DFT results

crystal, symmetry, method, volume [Å³/atom]
Tl₃PO₄, No. 147, r2SCAN+rVV10, 18.8